According to DFT (r2SCAN), rhombohedral La2B in R-3m has a calculated bandgap of 0.0 eV.
At the r²SCAN-L level, Pb2HgSn3Se6 in C2/m shows a calculated bandgap of 0.3 eV.
According to DD-r²SCANH, rhombohedral Hf2SrBaO6 in R3 has a calculated bandgap of 7.3 eV.
According to DFT (LDA), cubic CuMoVTi in F-43m has a calculated bandgap of 0.0 eV.
According to hybrid DFT (HSE06), monoclinic Hg4ZnSSeTe3 in Cm (same cell size and shape as CdHg4SSeTe3) has a calculated bandgap of 0.0 eV.
At the DD-RSH-CAM level, scheelite-type LaAsO4 shows a calculated bandgap of 8.1 eV.
According to r²SCAN50, trigonal Ag2CaSe2 in P-3m1 has a calculated bandgap of 4.0 eV.
At the hybrid DFT (HSE06) level, triclinic Ba2Te2SeS in P1 ((001) biaxial strain, ε = +1.2%) shows a calculated bandgap of 1.4 eV.
According to SCAN0, triclinic Zn2GeSiSbP3 in P1 has a calculated bandgap of 2.3 eV.
According to HSE12s+SOC, triclinic W4Ti in P-1 has a calculated bandgap of 0.0 eV.
According to evGW@r²SCAN, trigonal Ba2H3Br in P-3m1 (remark: doubtful: differences from other cells or methods may come from unequal k-meshes, smearings or other settings) has a calculated bandgap of 4.5 eV.
According to DFT (r2SCAN), Zn4In3HgAl4 in I4mm has a calculated bandgap of 0.0 eV.
According to vdW-DF3-opt2, rhombohedral In5P2AsSb2 in R3m has a calculated bandgap of 0.0 eV.
At the hybrid DFT (HSE06) level, orthorhombic SnAlMn in Pnma ((001) biaxial strain, ε = +1.6%) shows a calculated bandgap of 1.7 eV.
According to AM05, Mg2Si in Fm-3m (-1% biaxial strain in the (111) plane) (remark: doubtful: the gap is so narrow that the bands may be crossed or inverted) has a calculated bandgap of 0.0 eV. As measured, unstrained Mg2Si (antifluorite, Fm-3m) has a band gap of 0.77 eV (0 K).
According to LC-ωPBE, monoclinic Cd4Mg2TeSSe4 in C2/m (remark: doubtful) has a calculated bandgap of 4.7 eV.
At the DFT (r2SCAN) level, cubic AlZnPtRu in F-43m shows a calculated bandgap of 0.0 eV.
At the HSE12s level, anti-CdI2-type Ti2O (+1.5% [11-20]/[1-100] shear strain) shows a calculated bandgap of 0.0 eV.
At the hybrid DFT (HSE06) level, cubic ordered CoSn1.5Ge0.5 in Pn-3m shows a calculated bandgap of 0.0 eV.
According to TASK, trigonal Ni3IrCo5 in P31m has a calculated bandgap of 0.0 eV.
At the hybrid DFT (HSE06) level, orthorhombic AuInSb2 in Cmmm shows a calculated bandgap of 0.0 eV.
At the B3LYP+SOC level, trigonal SnHf2S3Se3 in P3m1 ((0001) biaxial strain, ε = -1.5%) shows a calculated bandgap of 0.9 eV.
At the TM level, rhombohedral RhLa2 in R-3m shows a calculated bandgap of 0.0 eV.
At the hybrid DFT (HSE06) level, 2H-GaAs ((11-20) biaxial strain, ε = -0.5%) shows a calculated bandgap of 1.4 eV. In the lab, unstrained GaAs (phase not stated) shows a band gap of 1.4 eV (direct, absorption edge).